With PBEsol on r2SCAN+rVV10 geometries, we obtain for a substrate-free ZrO₂ film with a thickness of 12 cation layers, cut parallel to the (010) plane of the polar Pca21 crystal (polar c axis, bare surfaces) (remark: not checked against measurements) a surface energy (mean of both faces) of 1.71 J/m², an energy relative to the bulk monoclinic (P21/c) phase of 290.7 meV per cation, an energy of the crystal that it was cut from relative to the bulk monoclinic (P21/c) phase of 52.3 meV per cation and a magnitude of the difference between its faces' vacuum levels of 0.00 eV.

Calculations on an unsupported 5-cation-layer HfO₂ (1̄11) slab cleaved from the monoclinic P21/c phase (NH substituted for O on both faces, 4 per face per 44 Å² cell) with one-shot HSE06 on r2SCAN+rVV10 orbitals and geometries (remark: not checked against measurements) yield a surface energy (mean of both faces, relative to the crystal and free NH3 and H2O at 0 K) of 2.70 J/m², an energy relative to the bulk monoclinic (P21/c) phase and free NH3 and H2O at 0 K of 733.9 meV per cation and an energy change from the bare film (per O replaced by NH, taking up NH3 and giving off H2O, negative if favorable) of 1.067 eV.

Calculations on the (011) facet of TiSi₂ (titanium disilicide) in Fddd (outer planes as cut: Si2/Ti2/Si2/Si2 at depths of 0.0/1.0/1.9/3.0 Å, axes: 4.8 × 8.3 × 8.5 Å) with optB88-vdW//rev-vdW-DF2 (remark: not checked against measurements; in this method the crystal is unstable against its neighbouring phases) yield a surface energy of 1.94 J/m².

With r2SCAN on r2SCAN+rVV10 geometries, we obtain for an unsupported 6-cation-layer slab model of the (011̄2) surface of α-Ga₂O₃ (corundum, R3̄c) (clean slab, indexed to a 5.0 × 5.0 × 13.4 Å bulk cell) (remark: not checked against measurements) a surface energy (mean of both faces) of 1.54 J/m², an energy relative to the bulk β (C2/m) phase of 454.4 meV per cation, an energy of the crystal that it was cut from relative to the bulk β (C2/m) phase of 28.6 meV per cation and a magnitude of the difference between its faces' vacuum levels of 0.00 eV.

With LDA on r2SCAN+rVV10 geometries, we obtain for a substrate-free Hf₀.₅Zr₀.₅O₂ film with a thickness of 2 cation layers, cut parallel to the (100) plane of the polar Pca21 crystal (P ∥ c, alternating Hf/Zr planes, 2 H₂O(ads)/26 Å² on each face) (remark: the same calculation in r2SCAN+rVV10 missed its lab check) a surface energy (mean of both faces, relative to the crystal and free H2O at 0 K) of -0.48 J/m².

Calculations on the (210) facet of Mo₃Al in Pm3̄n (outer planes as cut: Mo/Al/Mo/AlMo4 at depths of 0.0/0.6/1.1/1.7 Å) with rev-vdW-DF2 (remark: not checked against measurements) yield a surface energy (at mid-range chemical potentials) of 3.04 J/m², a surface energy (Al-poor limit) of 3.06 J/m² and a surface energy (Al-rich limit) of 3.03 J/m².

Calculations on a freestanding (001)-oriented brookite (Pbca) TiO₂ film 6 cation layers thick (Miller indices referred to a 9.2 × 5.4 × 5.1 Å cell, 5 HF adsorbed per 50 Å² surface cell on each side) with LDA on r2SCAN+rVV10 geometries (remark: not checked against measurements) yield a surface energy (mean of both faces, relative to the crystal and free HF at 0 K) of -1.34 J/m² and an energy change from the bare film (per HF taken up, negative if favorable) of -1.661 eV.

With LDA on rescaled PBEsol geometries, we obtain for the (132) surface of Rh in Fm-3m (unreconstructed, vicinal to (111)) (remark: not checked against measurements) a surface energy of 3.15 J/m².

Calculations on a freestanding ZnO thin film with (112̄0) orientation and 10 cation layers derived from the wurtzite structure (P63mc) (-2% equibiaxial strain, adsorbate-free) with r2SCAN+rVV10 (remark: not checked against measurements) yield a surface energy (mean of both faces, relative to the equally strained crystal) of 1.42 J/m², an energy relative to the bulk wurtzite (P63mc) phase without strain of 257.7 meV per cation, an energy of the equally strained crystal that it was cut from relative to the bulk wurtzite (P63mc) phase without strain of 10.0 meV per cation and a magnitude of the difference between its faces' vacuum levels of 0.02 eV.

Calculations on the (111) facet of HfSi (hafnium monosilicide) in Pnma (outer planes as cut: Hf/Hf/Si/Hf at depths of 0.0/0.3/0.6/0.7 Å, axes: 6.9 × 3.8 × 5.2 Å) with optB88-vdW//rev-vdW-DF2 (remark: not checked against measurements) yield a surface energy (at mid-range chemical potentials) of 2.61 J/m².

Calculations on a substrate-free film of 7 cation planes cut parallel to (110) from a halite-type MgO crystal (Fm-3m) (bare surfaces) with r2SCAN on r2SCAN+rVV10 geometries (remark: not checked against measurements) yield a surface energy (mean of both faces) of 2.52 J/m², an energy relative to the bulk rock salt (Fm-3m) phase of 557.8 meV per cation and a magnitude of the difference between its faces' vacuum levels of 0.00 eV.

Calculations on a substrate-free film of 5 cation planes cut parallel to (110) from a halite-type GaN crystal (Fm-3m) (bare surfaces) with LDA on r2SCAN+rVV10 geometries (remark: not checked against measurements; unsure, as the film's gap is nearly or fully closed in r2SCAN+rVV10; it may have no barrier to the lower form; only metastable) yield a surface energy (mean of both faces) of 2.23 J/m², an energy relative to the bulk wurtzite (P63mc) phase of 1572.7 meV per cation and a magnitude of the difference between its faces' vacuum levels of 0.01 eV.